Computed values

Mn segregant at the Ta-terminated Ir(111)/WC-type TaN(0001) coincidence interface, most favorable segregation site, 1 solute per 1.02 nm², supercell with 16:13 surface cells, rotation angle 13.9°, in-plane strains in TaN of 2.7% and 2.7%; r2SCAN (remark: an idealized interface, with no sites tried inside the TaN); r_min(Mn–Ir) measured from the solute 2.66 Å; atoms-in-molecules (AIM) charge of the Mn solute atom 1.01 e; local magnetic moment of the Mn solute from Hirshfeld analysis 3.58 μ_B; Voronoi polyhedral volume of the Mn solute atom 14.5 Å³